{"compound": "LiNbO3", "space_group": "C2/c", "system": "(001) surface, 4.9 Å film", "method": "DFT (r2SCAN)", "ionization potential [eV]": 6.6}